Simulation summary

* YScN2 (P4/mmm), (110) surface, 4.7 Å film: PBE surface formation energy 0.90 J/m^2
* trigonal yttrium gallium aluminum nitride (YGaAl2N4) (P3m1), neutral N vacancy (next to 1 Al), 32-atom simulation cell, with respect to the elemental phases: revPBE (remark: doubtful: it includes the strain energy of another functional's geometry) defect formation energy 3.41 eV
* rock-salt YbS (Fm-3m): r2SCAN lattice constant a 5.558 Å, density 7.937 g/cm^3, mean distance to the closest neighbouring atom 2.779 Å, average distance from S to its 6 nearest neighbors 2.779 Å [experimental value: a = 5.696 Å (cubic), density 7.38 g/cm³]
* tetragonal GeCS4 (I-4), Sb substitutional on Ge, 1 out of 5: LDA energy of substitution 1.72 eV
* tetragonal strontium tin nitride (SrSnN2) (P4/nmm), Bi substitutional on Sn, 1 out of 8: PBEsol (remark: doubtful) net spin magnetic moment per cell 0.000 Bohr magnetons, largest local spin magnetic moment μ_spin 0.000 Bohr magnetons
* Li4Nb3Mn3Te2O16 (Cm): r2SCAN (remark: not the ground state) largest local spin magnetic moment μ_spin 4.101 Bohr magnetons
* orthorhombic rubidium yttrium cadmium arsenide (RbYCdAs2) (Cmc21): PET-OMat-S (machine-learned potential) heat of formation -0.68 eV/atom
* Pt4S3Se5 (P3m1), neutral Se vacancy (site 2 of 5), 36-atom cell, from the pure elements: PBE (remark: doubtful: it includes the strain energy of another functional's geometry) defect formation energy 1.42 eV
* In4GaAs5 (R3m), (11-20) surface, 4.2 Å film: PBEsol mean distance to the closest neighbouring atom 2.534 Å, slab thickness between the outermost nuclei 2.778 Å, shortest interatomic contact 2.401 Å
* orthorhombic stannous oxide (SnO) (Pmn21), sheet, 3-layer-thick film: PBEsol+D3 EA 3.26 eV [experimental value: SnO (P4/nmm): electron affinity 3.8 eV (printed film about 4 nm thick, UPS)]
* trigonal cadmium zinc sulfide (CdZnS2) (P3m1), (11-20) face, 3.9 Å thick layer: PBE0@PBE calculated band gap E_g 4.50 eV
* gallium(II) selenide (GaSe), Sn substitutional on Ga in a sheet, 1 out of 18: LDA work function 4.13 eV